DFT results

At the r2SCAN level, a TaW(100) slab [No. 12] (terminated by TaW over TaW) shows a γ_surf of 3.65 J m-2. At the r2SCAN level, a Sr2MgH6(10-10) slab [No. 164] (terminated by H over Sr) shows a γ_surf of 0.74 J m-2. According to r2SCAN, a BaCa2Si3O9(010) slab [No. 2] (terminated by O (out of SiO) over BaO, Si (out of SiO) and O) has a γ_surf of 0.81 J m-2. According to r2SCAN, the (112) surface of BaSr2AlO4F [I4/mcm] (ending in half a plane of Ba2Sr2O2 over 2 O) has a γ_surf of 1.04 J m-2.